We ran rev-vdW-DF2 on ZrSnTe4 [P3m1] and found that its density is 6.298 g/cc, its mean nearest-neighbor separation is 2.938 Å, its unit cell dimension a is 4.039 Å, its unit-cell parameter c is 13.44 Å and its mean bond length between the Zr site and its 6 nearest neighbours is 2.922 Å.
When WN [P63/mmc] is calculated with PBE, the density is 15.96 g/cc, the mean nearest-neighbor separation is 2.180 Å, the unit cell dimension a is 2.860 Å, the unit-cell parameter c is 11.62 Å and the smallest separation between any tungsten atom and another atom is 2.160 Å. Measurements on WN (phase not stated) find a density of 15940 kg/m³, or 15.94 g/cm³.
When Sn2InNbO6 [Amm2] is calculated with PBE, the density is 5.917 g/cc, the mean nearest-neighbor separation is 2.010 Å, the unit cell dimension a is 8.009 Å, the lattice constant b is 6.092 Å, the unit-cell parameter c is 6.226 Å and the mean bond length between the Sn site and its 3 nearest neighbours is 2.259 Å.
We ran PBEsol on ordered Sc0.5Al0.5N [P4/mmm] and found that its density is 4.190 g/cc, its mean nearest-neighbor separation is 2.144 Å, its unit cell dimension a is 3.032 Å, its unit-cell parameter c is 4.308 Å and its mean bond length between the Al site and its 6 nearest neighbours is 2.147 Å.
When PtPdFe2 [C2/m] is calculated with PBEsol, the density is 12.82 g/cc, the mean nearest-neighbor separation is 2.645 Å, the unit cell dimension a is 8.737 Å, the lattice constant b is 2.684 Å, the unit-cell parameter c is 4.638 Å and the β (conventional cell) is 100.2 deg.
We ran PBE on Pb4Ga [I4/mmm] and found that its density is 10.14 g/cc, its mean nearest-neighbor separation is 3.366 Å, its unit cell dimension a is 3.539 Å, its unit-cell parameter c is 23.50 Å and its mean bond length between the Ga site and its 8 nearest neighbours is 3.250 Å.
We ran PBE on FeSi-type ruthenium monosilicide and found that its density is 8.079 g/cc, its mean nearest-neighbor separation is 2.394 Å, its unit cell dimension a is 4.735 Å and its mean bond length between the Ru site and its 7 nearest neighbours is 2.545 Å. In the lab, RuSi (P213) shows a density of 8.25 g/cm³ (FeSi type) and a = 4.703 Å (FeSi type).
We ran PBEsol on TaTi2C3 [P-3m1] and found that its density is 8.412 g/cc, its mean nearest-neighbor separation is 2.169 Å, its unit cell dimension a is 3.081 Å, its unit-cell parameter c is 7.507 Å and its mean bond length between the Ti site and its 6 nearest neighbours is 2.166 Å.
We ran PBE on LiTlSnAs2 [P-4m2] and found that its density is 5.322 g/cc, its mean nearest-neighbor separation is 2.804 Å, its unit cell dimension a is 4.393 Å, its unit-cell parameter c is 7.759 Å and its mean bond length between the As site and its 4 nearest neighbours is 2.711 Å.
When LiWO2 [R-3m] is calculated with PBEsol, the density is 10.38 g/cc, the mean nearest-neighbor separation is 2.068 Å, the unit cell dimension a is 2.754 Å, the unit-cell parameter c is 16.28 Å and the mean bond length between the W site and its 6 nearest neighbours is 2.135 Å.
When Ga4Se3Te3 [Pm] is calculated with PBEsol, the density is 5.323 g/cc, the mean nearest-neighbor separation is 2.505 Å, the unit cell dimension a is 10.37 Å, the lattice constant b is 3.851 Å, the unit-cell parameter c is 14.04 Å and the β (conventional cell) is 90.55 deg.
When Zn4OsN4 [P-43m] is calculated with PBEsol, the density is 7.485 g/cc, the mean nearest-neighbor separation is 2.021 Å, the unit cell dimension a is 4.830 Å and the average distance from the Zn site to the atoms in its nearest-neighbour shell is 2.265 Å.
We ran PBE+D3(BJ) on NbWN2Br2 [Cm] and found that its density is 7.873 g/cc, its mean nearest-neighbor separation is 2.235 Å, its unit cell dimension a is 11.54 Å, its lattice constant b is 3.148 Å, its unit-cell parameter c is 5.454 Å and its β (conventional cell) is 98.50 deg.
When Sn2LiAg3H4 [C2] is calculated with PBEsol, the density is 6.724 g/cc, the mean nearest-neighbor separation is 1.806 Å, the unit cell dimension a is 5.466 Å, the lattice constant b is 10.49 Å, the unit-cell parameter c is 5.604 Å and the β (conventional cell) is 118.5 deg.
When Sr2NbPbO6 [P4/mmm] is calculated with LDA, the density is 6.745 g/cc, the mean nearest-neighbor separation is 2.180 Å, the unit cell dimension a is 4.116 Å, the unit-cell parameter c is 8.303 Å and the mean bond length between the Pb site and its 6 nearest neighbours is 2.125 Å.
We ran PBE on Fe2Co3 [I4/mmm] and found that its density is 8.529 g/cc, its mean nearest-neighbor separation is 2.486 Å, its unit cell dimension a is 2.520 Å, its unit-cell parameter c is 17.68 Å and its mean bond length between the Co site and its 12 nearest neighbours is 2.507 Å.
We ran PBEsol on Pb2NbSnO6 [Pmm2] and found that its density is 8.671 g/cc, its mean nearest-neighbor separation is 2.106 Å, its unit cell dimension a is 4.092 Å, its lattice constant b is 8.178 Å, its unit-cell parameter c is 4.132 Å and its mean bond length between the Nb site and its 5 nearest neighbours is 2.000 Å.
When MnFeCo6 [P4/mmm] is calculated with PBEsol (remark: doubtful), the density is 9.264 g/cc, the mean nearest-neighbor separation is 2.440 Å and the mean bond length between the Co site and its 12 nearest neighbours is 2.450 Å.
We ran r2SCAN on PtSb [Fm-3m] and found that its density is 12.64 g/cc, its mean nearest-neighbor separation is 2.751 Å, its unit cell dimension a is 5.502 Å and its smallest separation between any platinum atom and another atom is 2.751 Å.
We ran PBE on BAlSb2 [R3m] and found that its density is 4.820 g/cc, its mean nearest-neighbor separation is 2.410 Å, its unit cell dimension a is 4.053 Å, its unit-cell parameter c is 20.44 Å and its mean bond length between the B site and its 4 nearest neighbours is 2.408 Å.
We ran PBEsol on Al3P2As [C222] and found that its density is 2.837 g/cc, its mean nearest-neighbor separation is 2.387 Å, its unit cell dimension a is 5.540 Å, its lattice constant b is 16.61 Å and its unit-cell parameter c is 5.540 Å.
We ran PBEsol on TaWO4 [Pmn21] and found that its density is 10.50 g/cc, its mean nearest-neighbor separation is 1.986 Å, its unit cell dimension a is 2.762 Å, its lattice constant b is 9.913 Å, its unit-cell parameter c is 4.953 Å and its mean bond length between the W site and its 6 nearest neighbours is 2.020 Å.
When Li2BiNbO6 [R-3] is calculated with LDA, the density is 6.280 g/cc, the mean nearest-neighbor separation is 1.939 Å, the unit cell dimension a is 5.149 Å, the unit-cell parameter c is 14.23 Å and the mean bond length between the Bi site and its 6 nearest neighbours is 2.092 Å.
We ran r²SCAN+rVV10 on alpha-tin monoxide and found that its density is 6.511 g/cc, its mean nearest-neighbor separation is 2.222 Å, its unit cell dimension a is 3.800 Å, its unit-cell parameter c is 4.757 Å and its mean bond length between the Sn site and its 4 nearest neighbours is 2.222 Å. Experiment gives it a density of 6.45 g/cm³ (given as specific gravity) and a = 3.796 Å (litharge type (B10)).
We ran PBE on Pd2GeSi [Pmc21] and found that its density is 8.222 g/cc, its mean nearest-neighbor separation is 2.480 Å, its unit cell dimension a is 3.544 Å, its lattice constant b is 6.267 Å, its unit-cell parameter c is 5.702 Å and its mean bond length between the Pd site and its 10 nearest neighbours is 2.724 Å.
When SbAlN2 [Pmc21] is calculated with PBEsol, the density is 4.568 g/cc, the mean nearest-neighbor separation is 1.911 Å, the unit cell dimension a is 3.233 Å, the lattice constant b is 7.895 Å, the unit-cell parameter c is 5.035 Å and the mean bond length between the Sb site and its 4 nearest neighbours is 2.371 Å.
When YInGa2O6 [P-3m1] is calculated with PBEsol, the density is 6.127 g/cc, the mean nearest-neighbor separation is 1.992 Å, the unit cell dimension a is 3.412 Å, the unit-cell parameter c is 11.80 Å and the mean bond length between the Y site and its 6 nearest neighbours is 2.234 Å.
When HfSi3O8 [C2] is calculated with PBEsol, the density is 3.007 g/cc, the mean nearest-neighbor separation is 1.647 Å, the unit cell dimension a is 7.503 Å, the lattice constant b is 7.627 Å, the unit-cell parameter c is 7.541 Å and the β (conventional cell) is 90.03 deg.
We ran PBE on copper antimony disulfide [R-3m] and found that its density is 5.415 g/cc, its mean nearest-neighbor separation is 2.630 Å, its unit cell dimension a is 3.844 Å, its unit-cell parameter c is 17.93 Å and its mean bond length between the Cu site and its 6 nearest neighbours is 2.580 Å. Experiment gives CuSbS2 (chalcostibite, Pnma) a density of 4.95 g/cm³ (natural mineral).
We ran PBEsol on silicon carbide [Ama2] and found that its density is 2.998 g/cc, its mean nearest-neighbor separation is 1.707 Å, its unit cell dimension a is 2.874 Å, its lattice constant b is 9.091 Å, its unit-cell parameter c is 6.800 Å and its mean bond length between the C site and its 4 nearest neighbours is 1.810 Å. When SiC (6H, 15R and 3C mixture) is measured, the density is 3.22 g/cm³ (ceramic, hot-pressed, mixed polytypes).
We ran PBE+D3(BJ) on GaSbSe2Te [R3m] and found that its density is 6.243 g/cc, its mean nearest-neighbor separation is 2.736 Å, its unit cell dimension a is 3.971 Å, its unit-cell parameter c is 27.87 Å and its mean bond length between the Ga site and its 6 nearest neighbours is 2.768 Å.
When BiVSi2S2 [P4mm] is calculated with PBE, the density is 5.923 g/cc, the mean nearest-neighbor separation is 2.577 Å, the unit cell dimension a is 3.591 Å, the unit-cell parameter c is 8.265 Å and the mean bond length between the Bi site and its 9 nearest neighbours is 3.008 Å.